Calculated properties

| Formula | Space group | System | Functional | Remark | Strain energy [meV/atom] | Mean in-plane stress (negative in compression) [GPa] |
|---|---|---|---|---|---|---|
| HfTiV2N4 | P2/m, monoclinic | ε_biax = +3% in the (001) plane | GFN1-xTB (tight binding) | doubtful: it relaxed to a cell whose proportions differ from the given one's by over 8% | 15.04 | 8.974 |